cyclo-C(CH2)CHCHCHCH adsorbed on Ru(0001); RPBE//rev-vdW-DF2 (remark: the same calculation in rev-vdW-DF2 missed its lab check); Ead (negative = bound): -2.05 eV; formation energy with CH4(g) and H2(g) as reference states: 6.39 eV
amorphous In-Ga-Zn oxide (In:Ga:Zn = 1:1:4), O atom (bonded to 1 In, 1 Ga and 1 Zn at 1.86 to 2.09 Å), defect-free, quenched sample 2; LAK on r²SCAN geometries (remark: such values missed their lab check; a learned potential made the glass); ¹⁷O quadrupole coupling constant (C_Q): -3.66 MHz
inner-site Mo_N defect in an isolated MoSi2N4 monolayer; r²SCAN+rVV10 (remark: such values missed their lab check); ε(0/+) − Ev: 0.03 eV; Ec − ε(0/+): 1.88 eV; position of the +1/0 defect transition level relative to E_vac: -5.44 eV; ε(-/0) − Ev: 1.66 eV; Ec − ε(-/0): 0.25 eV; position of the 0/-1 defect transition level relative to E_vac: -3.81 eV
gas-phase ion-pair formation e⁻ + Ni(CO)3(OH2) → Ni(CO)2(OH2)⁻ (as loosely held pieces) + CO⁺ + e⁻; r²SCAN-D4//ωB97X-D3(BJ) (remark: not checked against measurements; the double hybrid and the other functionals disagree); 0 K thermochemical limit for the reaction: 14.68 eV
InP(110) slab with 2.0 HBr per nm² adsorbed on its originally bare surface, simulation cell with a 1.47 nm² cross-section parallel to the surface; r²SCAN+rVV10 (remark: from a provisional projection); avg. ICOHP (P–In back bonds, intact), before modification, surface P binding 1 added H: -4.80 eV; post-modification mean ICOHP of surviving back bonds to In at surface P bonded to 1 added H: -4.36 eV
amorphous Al2O3 with 7.2×10¹⁴ OH/cm², reaction Mo(CO)6 → Mo(CO)5* + CO at a full inhibitor layer of hexafluoroacetylacetone (enol) (bound by Hhfac + OH* → C5HO2F6* + H2O; 2.7 per nm²), less one molecule per cell,, lateral cell area 1.11 nm², under 10 Pa of gas; transition-state theory on ωB97M-V//r²SCAN+rVV10 (remark: not checked against measurements; an unconfirmed saddle; one patch of a glass that a learned potential made; the slab has a lower form; with estimated vibrations); decadic logarithm of the rate coefficient in s⁻¹ for reaction out of the adsorbed state at 250 °C: -6.0
amorphous oxide with a metal composition of In:Ga:Zn = 5:1:6, O atom (bonded to 2 Ga and 1 Zn; 3.68 Å from the defect) at interstitial H (charge +1; as a hydroxyl; nearest metals Zn at 2.6 Å, Ga at 2.7 Å, Zn at 2.8 Å, Zn at 2.8 Å and In at 2.9 Å); DFT (r2SCAN) (remark: not checked against measurements; a learned potential made the glass; without the cell's charged background, about 0.2 eV higher per unit of positive charge; with the core hole its sign may differ); initial-state O 1s core-level binding energy shift relative to the O average in the defect-free film: 0.13 eV; ΔEB(O 1s, initial state) with respect to the same site in the defect-free cell: 0.06 eV
an extra Zn atom in fluorosilicate glass (SiOF) with 7% F, charge 0, mean over cells; PBEsol on r²SCAN geometries (remark: not checked against measurements; the glass is a bond-switching model); barrier for 10 Å migration out of its deepest site: 0.86 eV